Compound  Symmetry  System  Method  Remark  Result
B1 magnesium oxide  -  carbon at the oxygen position  HSE  -  transition level above valence band (0/-1) 3.75 eV; transition level below conduction band (0/-1) 2.79 eV; transition level above valence band (-1/-2) 4.91 eV; transition level below conduction band (-1/-2) 1.63 eV
wurtzite cadmium sulphide  -  phosphorus at the sulfur position  r2SCAN+rVV10 with HSE06 band edges  further charges may be stable  unpaired electrons (charge +3) 0.00; unpaired electrons (charge 0) 1; unpaired electrons (charge -1) 0.00
NaAg2  Fd-3m  (100) surface, ending in half a plane of Ag over Na  r²SCAN  -  outer atoms move out from slab middle (Ag) -0.11 Å
monoclinic silicon disulfide (SiS₂)  P2₁/c  -  r2SCAN+rVV10  -  layer spacing in the crystal 5.75 Å; shortest contact between layers 3.46 Å
monoclinic ZnTi(BO₃)₂  P2₁/c  praseodymium at the zinc position, in the growth that favours it most  r2SCAN with HSE06 band edges  further charges may be stable  formation energy with Fermi level in mid gap 0.17 eV
rhombohedral Rb₂Cd(SeO₃)₂  R3̄m  indium at the cadmium position  r2SCAN with HSE06 band edges  -  transition level above valence band (+1/-1) 3.98 eV; transition level below conduction band (+1/-1) 1.46 eV
NiAs-type nickel(II) telluride(101̄0) surface  -  top layer Te, then 2 Ni  r²SCAN  -  moment within spheres of topmost atoms (Ni) 0.17 μB
monoclinic hafnia  -  complex of yttrium at the hafnium position and a hydrogen interstitial  HSE  -  net spin moment (charge +1) 1 μB; net spin moment (charge 0) 0 μB; net spin moment (charge -2) 0 μB